[r2SCAN] amorphous In-Ga-Zn oxide (In:Ga:Zn = 1:3:6), Zn atom (bonded to 4 O; 3.31 Å from the defect) at interstitial H (charge -1; as H on metal; nearest metals Zn at 1.6 Å, Zn at 1.8 Å, Ga at 2.5 Å, Zn at 3.1 Å and Zn at 3.3 Å) (remark: not checked against measurements; a learned potential made the glass; usually not the lowest form at this charge; without the cell's charged background, about 0.2 eV higher per unit of positive charge; with the core hole its sign may differ): initial-state Zn 1s binding-energy shift (relative to its element's mean in the defect-free film) = -0.02 eV, initial-state Zn 1s binding-energy shift (relative to the same atom without the defect) = 0.18 eV
[transition-state theory on RPBE//r²SCAN+rVV10] otherwise H-covered Si(001)-2×1, reaction GeCl4(g) → GeCl3* + Cl* (dissociative adsorption) at neighbouring atoms of two dimers in one row (bare Si and bare Si), 2.36 nm² cell (remark: r2SCAN+rVV10 missed its lab check on barriers; a lower path may exist): log10 of the rate of crossing the barrier in s⁻¹ (from the gas at 1 Torr, per free site, 400 °C) = -3.7, log10 of the rate of crossing the barrier in s⁻¹ (from the gas at 1 Torr, per free site, 600 °C) = -2.4, log10 of the rate of crossing the barrier in s⁻¹ (from the gas at 1 Torr, per free site, 800 °C) = -1.5, log10 of the rate of crossing the barrier in s⁻¹ (from the gas at 1 Torr, per free site, 1000 °C) = -0.9
[r2SCAN] substitutional indium (In_Al) near the interface in an amorphous Al₂O₃-on-InGa₃Zn₂O₈ stack, both layers amorphous, 0.0 Å into the amorphous InGa3Zn2O8 from interface 2, at a site bonded to 4 O, Fermi level at the VBM of amorphous InGa3Zn2O8, against tetragonal In and fcc Al (remark: one site in one model; not checked against measurements): formation energy (charge +1) = 3.75 eV, formation energy (charge 0) = 4.07 eV
[TASK on r²SCAN geometries] heavily tin-doped AlN (P63mc, 2.78% of the aluminum replaced, 1.3×10²¹ dopant atoms/cm³), non-SOC calculation, ordered array of neutral impurities, host at its undoped r2SCAN lattice constants (remark: not checked against measurements; the conduction band edge is ill-defined): shift on doping of the lowest level into which the conduction band edge splits (minority spin) = -1.123 eV, spectral weight of the lowest level into which the conduction band edge splits (minority spin) = 38 %, shift on doping of the second-lowest level into which the conduction band edge splits (minority spin) = 0.380 eV, spectral weight of the second-lowest level into which the conduction band edge splits (minority spin) = 60 %
[r²SCAN+rVV10//rev-vdW-DF2] the reaction NH* + O* → OH* + N* on Ir(100) (remark: not checked against measurements): reaction energy (each species adsorbed separately) = 0.25 eV
[r2SCAN] zirconium boride (#191), Cl at a vacancy trap on the B sublattice, Cl with 3 B and 6 Zr neighbors (remark: rough, from a coarse k-mesh): relaxation volume = 10.3 Å³
[LDA] Zn/Mo co-doped zinc-blende GaN (25% Zn and 8.33% Mo, as fractions of cation sites), fully relaxed, single Ga₃₂Zn₁₂Mo₄N₄₈ SQS (remark: not checked against measurements; an electronic state is unsure; a structure has almost no gap, so the k-mesh may be too coarse): energy relative to the wurtzite phase = -37.8 meV per formula unit
[r²SCAN with HSE06 band edges] Si2CN4 (Aea2), Li on Si's site, with chemical potentials relative to the elements of -1.95 eV for Li and -2.98 eV for Si (remark: the host itself is unstable; the chemical potentials are unsure; an unsure finite-size correction; not checked against measurements): formation energy with Fermi level at valence band top (charge -3) = 12.63 eV
[rev-vdW-DF2] bare Ti(0001), ordered monolayer of the carboxylic acid C13H26O2 (R-COOH → RCOO* + ½ H2, R = dodecyl), 5.39 molecules per nm², 2 per cell (remark: not checked against measurements; r2SCAN+rVV10's magnetism here may be an artefact; a carboxylate has bent over, and binds through its carbon too; without spin, though the layer may be magnetic): reaction energy per molecule (from the uncoated surface and the gas, negative if favourable) = -5.46 eV, reaction energy per area (from the uncoated surface and the gas, negative if favourable) = -29.4 eV/nm²
[r²SCAN+rVV10//rev-vdW-DF2] CH3NH2 adsorbed on Al/Ru-terminated RuAl(110) (remark: the same calculation in rev-vdW-DF2 missed its lab check on binding energies; the slab's lower magnetic state isn't used): harmonic free energy of adsorption at 10 Pa (200 °C) = -0.10 eV, harmonic free energy of adsorption at 10 Pa (300 °C) = 0.15 eV, harmonic free energy of adsorption at 10 Pa (400 °C) = 0.39 eV
[HISS] near-interface Si dangling bond (three N neighbours) with an extra O, Si₃N₄ on polar-face GaN, 1.0 Å deep in a-Si₃N₄ on N-face GaN (000-1), interface 2 (remark: one site in one model; the site was built around H, so may be tight; a lower structure may be missing; the passivant also bonds to other atoms; its rebonding leaves an atom further out short of a bond; not checked against measurements): binding energy (positive if bound) relative to a free O atom (charge +1 before and after) = 5.36 eV, binding energy (positive if bound) relative to a free O atom (Fermi level at the VBM of GaN) = 5.36 eV, binding energy (positive if bound) relative to a free O atom (Fermi level at mid-gap of GaN) = 5.36 eV
[r2SCAN] elemental ruthenium (#194), periodically ordered alloy containing 1 Al_Ru per 16 Ru lattice sites, charge-neutral Ru₁₅Al cell with P-6m2 symmetry, under [0001] uniaxial tensile stress, remaining stresses zero (remark: run without spin, though a magnetic state lies lower at the highest stress): transverse strain (along [2-1-10], at 1% tensile strain) = -0.2 %, transverse strain (along [2-1-10], at 2.5% tensile strain) = -0.6 %, transverse strain (along [2-1-10], at 5% tensile strain) = -1.1 %, transverse strain (along [2-1-10], at 7.5% tensile strain) = -1.5 %, transverse strain (along [2-1-10], at 10% tensile strain) = -2.0 %, transverse strain (along [2-1-10], at 12.5% tensile strain) = -2.4 %
[r²SCAN+rVV10//rev-vdW-DF2] bond-breaking step CH₃OH* → CH₃O* + hydrogen adatom on rhodium (111) with a preadsorbed PF₃ density of 3.0 nm⁻², in-plane cell area 1.01 nm² (remark: not checked against measurements; the slab's lower magnetic state isn't used): reaction energy (each species adsorbed separately) = -0.20 eV
[r²SCAN+rVV10] shorted thin-film capacitor of wurtzite-structured Zn₀.₆₇Mg₀.₃₃O(0001) with V-terminated VN(111) as top and bottom electrodes, 8 cation layers thick, ordered alloy with zigzag minority-cation chains, rock-salt VN strained to match the film, single domain (remark: not checked against measurements; an electrode reconstructed; an interface reacted; carriers spilled into the film in r2SCAN+rVV10, so barriers and fields reflect a pinned band edge, not the interface): out-of-plane zero-field polarization of the structure in the film's middle (counted from the layered hexagonal structure) = 87.3 μC/cm², electric displacement field in the film's middle = 91.0 μC/cm²
[ωB97M-V/SMD//B3LYP-D4] first transition state in the aqueous cleavage of the Si-O bond of Si-OH at a corner of the cage Si4O6, whose other corners bear H (a cluster model of SiO2) by water (helped by H3PO4), 3 further explicit waters, etchant at 1 mol/L, associative path; at this point: Si-O forms: Si-O Wiberg bond order (bond to the leaving group) = 0.84, intrinsic atomic orbital charge on the central Si = 1.88 e, intrinsic atomic orbital charge on the leaving O = -0.87 e, Si-O Wiberg bond order (forming bond) = 0.18
[rev-vdW-DF2] Hf(NH₃)I₃(ads) → HfI₃(ads) + NH₃(ads) on mixed-terminated (Hf/N) HfN(100) (remark: this method puts whole depositions too far uphill): reaction energy (each species adsorbed separately) = 0.03 eV
[r²SCAN on HSE06 geometries] zinc blende SiGe (#216), substitutional Cr impurity at the Si site (CrSi), ordered alloy, charge state 0, spin S = 1, near-Td (remark: may be spin-contaminated): net spin on all the Cr atoms = 3.27 electrons, net spin on all the Ge atoms = -0.94 electrons, net spin on all the Si atoms = -0.32 electrons
[r2SCAN] phosphorus at the coincidence-lattice interface of iridium (111) with the (0001) face of β-phase Si₃N₄, area per solute 1.60 nm², supercell with 25:3 surface cells, rotation angle 30°, in-plane strains in Si₃N₄ of 3.2% and 3.2% (remark: this method missed its lab check; an idealized interface, with no sites tried inside the Si3N4; the fracture surfaces are metastable; includes a transfer of charge that parted faces wouldn't have): Rice-Wang change in the work of separation per solute atom (negative if embrittling) (solute on the Si3N4 fracture surface) = 0.86 eV, change in the work of separation per area (solute on the Si3N4 fracture surface) = 0.09 J/m²
[RPBE//rev-vdW-DF2] SiI₃N(CH₃)₂ on Si-terminated HfSi(210) (b < c < a setting) (remark: the same calculation in rev-vdW-DF2 missed its lab check on binding energies; an adsorbate has partly split; some starts fell apart, so it may be short-lived): harmonic free energy of adsorption at 10 Pa (200 °C) = 0.60 eV, harmonic free energy of adsorption at 10 Pa (300 °C) = 0.87 eV, harmonic free energy of adsorption at 10 Pa (400 °C) = 1.15 eV
[RPBE on rescaled r²SCAN geometries] TiAlN₂ (#141), Cl interstitial (Clᵢ), another low-energy site, Cl kicks out an N and takes its site, Cl next to 3 Al, 3 Ti and 5 N, host N displaced off lattice sites, 0.10 Å from the nearest ideal N site (remark: not checked against measurements; the small cell strains the interstitial, raising its energy): relative energy (above r2SCAN's most stable site, which has Cl next to 3 Al and 3 Ti and 5 N, host N displaced off the lattice sites; without zero-point energy) = 0.02 eV
[PBE0-D3(BJ)//ωB97X-D3(BJ)] the gas-phase dissociative ionization e⁻ + CoCp(SMe2) → Co(SMe2)⁺ + Cp + 2 e⁻ (remark: not checked against measurements): thermochemical threshold energy at 0 K = 9.29 eV
[r²SCAN on HSE06 geometries] monoclinic zirconium(IV) oxide, substitutional Mg impurity at the Zr site adjacent to a substitutional Cl impurity at the O site (MgZr–ClO), charge 0, spin 1/2, on the O site with 3 Zr at a mean 2.09 Å, about C1 symmetry, nucleus: O with 2 Zr at 2.14 to 2.15 Å and 1 Mg at 2.33 Å, with the most spin (remark: this charge is never the stable one): quadrupole coupling eQVzz/h of ¹⁷O = -12.2 MHz, net spin on the atom (in its Voronoi cell) = 0.705 electrons
[PBEsol on r²SCAN+rVV10 geometries] a shorted capacitor of polar (Pca21) Hf0.5Zr0.5O2 (111) between Rh(111) electrodes, 6 cation planes thick, ordered alloy, fcc Rh strained to fit the film, abrupt single-domain model, polarization counted from cubic fluorite, with 1/2 F added for each outermost cation at its top interface, polarized away from the top interface (remark: not checked against measurements): out-of-plane electric field in the film (negative if it opposes the polarization) = 0.5 MV/cm
[LAK on r²SCAN geometries] amorphous gallium zinc oxide with an atomic Ga:Zn ratio of 1:2, O atom (bonded to 2 Ga and 2 Zn at 1.89 to 2.06 Å), defect-free quenched configuration #3 (remark: such values missed their lab check; a learned potential made the glass): quadrupole coupling C_Q of ¹⁷O = -1.38 MHz